Task: estimate the transition-state theory on RPBE//r²SCAN+rVV10 result for the reaction O-AlMeCl* + NH3 → O-AlCl(NH2)* + CH4 (co-reactant's ligand exchange; following O-H* + AlMe2Cl → O-AlMeCl* + CH4; the grafted Al is bonded to one O and one OH of the surface) on SiO₂(101) surface (α-cristobalite) bearing 4.9 OH/nm² as single silanols (1.63 nm² surface cell) (remark: r2SCAN+rVV10 missed its lab check on barriers).
Answer: log10 of the rate in s⁻¹ per unoccupied site for gas-phase reactant at 1 Torr crossing the barrier at 300 °C -2.0, log10 of the rate in s⁻¹ per unoccupied site for gas-phase reactant at 1 Torr crossing the barrier at 400 °C -1.5, log₁₀ of the first-order rate constant for reaction from the adsorbed state, in s⁻¹, at 100 °C -5.5, log₁₀ of the first-order rate constant for reaction from the adsorbed state, in s⁻¹, at 200 °C -1.9, log₁₀ of the first-order rate constant for reaction from the adsorbed state, in s⁻¹, at 300 °C 0.5 and log₁₀ of the first-order rate constant for reaction from the adsorbed state, in s⁻¹, at 400 °C 2.1